Simulation summary

When an O atom (bonded to 1 Ga and 2 Zn; 3.14 Å from the defect) at an O vacancy with one H 2.2 Å away (charge -1; as H on metal; the missing O was bonded to 1 Ga and 2 Zn; the metals nearest to the vacant site are Zn at 1.6 Å, Ga at 1.7 Å, Zn at 1.7 Å, Zn at 2.7 Å and Zn at 3.3 Å) in amorphous InGaZnO₄ is calculated with HSE06 on r2SCAN geometries (remark: such values missed their lab check; a learned potential made the glass; it may ionize in a larger cell; metals trap two of the electrons, and in HSE06 such forms are almost never as stable as charge +1), the C_Q(¹⁷O) is 4.22 MHz. When an O atom (bonded to 3 Ga at 1.86 to 1.88 Å) in amorphous Ga₂O₃ (defect-free, melt-quenched sample 6) is calculated with r2SCAN with semicore states (remark: such values missed their lab check; a learned potential made the glass), the C_Q(¹⁷O) is 6.79 MHz. When an O atom (bonded to 1 In and 2 Ga at 1.82 to 2.17 Å) in In-Ga-Zn oxide (amorphous, 2:3:1 metal atomic ratio) (defect-free, melt-quenched sample 6) is calculated with r2SCAN with semicore states (remark: such values missed their lab check; a learned potential made the glass), the C_Q(¹⁷O) is 4.95 MHz. We ran r2SCAN meta-GGA on an O atom (bonded to 2 In and 2 Zn; 3.78 Å from the defect) at an O vacancy holding one H (charge +1; as H on metal; the missing O was bonded to 2 In and 2 Zn; nearest metals Zn at 1.8 Å, In at 2.0 Å, In at 2.5 Å, Zn at 2.7 Å and In at 3.5 Å) in In-Ga-Zn oxide (amorphous, 2:1:3 metal atomic ratio) (remark: such values missed their lab check; a learned potential made the glass) and found that its C_Q(¹⁷O) is 2.43 MHz and its electric-field-gradient (EFG) asymmetry η is 0.18. When an O atom (bonded to 3 In and 1 Zn; 3.92 Å from the defect) at interstitial H (charge -1; as a hydroxyl; nearest metals In at 2.6 Å, In at 2.6 Å, In at 2.6 Å, Ga at 2.7 Å and Zn at 2.9 Å) in amorphous In-Ga-Zn oxide (In:Ga:Zn = 5:1:6) is calculated with LAK on r2SCAN geometries (remark: such values missed their lab check; a learned potential made the glass; it may ionize in a larger cell; metals trap two of the electrons, and in HSE06 such forms are almost never as stable as charge +1; includes a lasting rearrangement of the glass), the C_Q(¹⁷O) is 2.64 MHz. When an O atom (bonded to 3 In at 2.10 to 2.23 Å) in amorphous In-Zn oxide (In:Zn = 5:1) (defect-free, quenched sample 5) is calculated with r2SCAN with semicore states (remark: such values missed their lab check; a learned potential made the glass), the C_Q(¹⁷O) is 5.11 MHz. We ran HSE06 on r2SCAN geometries on an O atom (bonded to 4 Zn; 2.97 Å from the defect) at interstitial H (charge -1; as a hydroxyl; nearest metals Zn at 2.5 Å, Zn at 2.5 Å, Zn at 2.5 Å, Zn at 2.8 Å and Ga at 3.2 Å) in In-Ga-Zn oxide (amorphous, 1:1:4 metal atomic ratio) (remark: such values missed their lab check; a learned potential made the glass; it may ionize in a larger cell; metals trap two of the electrons, and in HSE06 such forms are almost never as stable as charge +1) and found that its C_Q(¹⁷O) is 3.66 MHz. We ran r2SCAN meta-GGA on an O atom (bonded to 1 Ga and 2 Zn; to 1 Ga and 3 Zn without the defect; 3.16 Å from the defect) at an O vacancy holding one H (charge -1; as H on metal; the missing O was bonded to 2 Ga and 1 Zn; nearest metals Ga at 1.6 Å, Zn at 2.0 Å, Ga at 2.9 Å, Zn at 3.0 Å and Zn at 3.3 Å) in amorphous Ga-Zn oxide (Ga:Zn = 1:5) (remark: such values missed their lab check; a learned potential made the glass; metals trap two of the electrons, and in HSE06 such forms are almost never as stable as charge +1) and found that its C_Q(¹⁷O) is -3.03 MHz and its electric-field-gradient (EFG) asymmetry η is 0.56.